Simulation summary

[DD-r2SCAN] HfSiO₄ (I4₁/amd), defect pair of an O vacancy and an Al atom occupying a Si lattice site, lowest formation energy configuration for each q (remark: the pair may not be bound; not checked against measurements): lowest eigenvalue of the elastic dipole tensor in charge state -1, with the Fermi level at the VBM (positive for lattice expansion) = -2.4 eV, elastic dipole tensor, middle principal component, q = -1, EF at VBM, positive if the defect expands the lattice = 1.8 eV, P_max(q = -1, EF = E_VBM), largest eigenvalue of the elastic dipole tensor (positive = expansion) = 6.0 eV
[rev-vdW-DF2] (110)-oriented silicon with hydrogen surface termination outside the reaction site, band of the Si-H stretch of SiH bonded to three Si (4 modes per cell) beside the reacting site before the step GeCl4(g) → GeCl3* + Cl* (at two bonded surface atoms (bare Si and bare Si)), cell covering 1.3 square nanometres: intensity-weighted ⟨ν̃_harm⟩ = 2064 cm-1
[DD-r2SCAN] zircon-type ZrSiO₄, defect pair of a N atom occupying an O lattice site and a La atom occupying a Zr lattice site, lowest formation energy configuration for each q (remark: the spin is unsure; the pair may not be bound; not checked against measurements): acceptor level (1−/0) above Ev = 2.77 eV, pressure coefficient of the (0/-1) charge transition level with respect to the valence band edge = -1 meV/GPa, pressure coefficient of the depth of the (0/-1) charge transition level below the conduction band edge = 28 meV/GPa
[LAK ΔSCF on r2SCAN geometries] melt-quenched amorphous InGaZnO₄ (quench rate 270 K/ps), hydroxyl's O at interstitial H (charge +1) (remark: a learned potential made the glass; without the cell's charged background, about 0.2 eV higher per unit of positive charge; some sites include a lasting rearrangement of the glass): chemical shift of the O 1s binding energy with respect to its average in the defect-free film, averaged over the 6 O atoms bound to 1 In and 2 Zn = 1.60 eV